{"formula": "RhMo5Nb6", "sg": "Immm", "case": "(001)-oriented surface, 13.5 Å film", "xc": "HSE12", "near-Fermi-level density of states (DOS, window half-width ≈ 0.2 eV) [states/eV per atom]": 0.530}
{"formula": "Al4Pt2Ir", "sg": "C2/m", "xc": "HISS", "near-Fermi-level density of states (DOS, window half-width ≈ 0.4 eV) [states/eV per atom]": 0.112}
{"formula": "Al2Ru3Ti", "case": "film, in (010) orientation,, about 13 Å thick ({110} on the underlying cubic axes), with Ag for the outermost Al", "xc": "HSE", "near-Fermi-level density of states (DOS, window half-width ≈ 0.2 eV) [states/eV per atom]": 0.494}
{"formula": "In3PdIrTi3", "sg": "P-6", "case": "Mn(Ti), 1 in 9", "xc": "HSE", "highest spin moment of any atom [μ_B]": 4.389}
{"formula": "AgCa2N", "sg": "Cmcm", "case": "(001)-oriented surface, 9.8 Å film", "xc": "r²SCAN", "average nearest-neighbor distance [angstrom]": 2.489, "film thickness (nucleus to nucleus) [angstrom]": 7.391, "min. internuclear distance [angstrom]": 2.355}
{"formula": "MgMnIn4S8", "sg": "R3m", "case": "P substituting for S (next to 3 In and 1 Mg), 1 in 16", "xc": "SCAN+rVV10", "remark": "not the ground state", "theoretical energy of the lowest unoccupied state relative to the highest occupied state [eV]": 0.000}
{"formula": "Ag2BaSiS2Te2", "sg": "C2", "case": "(100)-oriented surface, 7.1 Å film", "xc": "PET-OMat-S (machine-learned potential)", "surface energy per unit area [J/m²]": 0.13}
{"formula": "CrMo2VO6", "sg": "R3", "case": "W(Cr), 1 in 4", "xc": "r²SCAN", "remark": "doubtful: the cell isn't fully relaxed", "cell spin magnetic moment [μ_B]": 10, "highest spin moment of any atom [μ_B]": 2.428}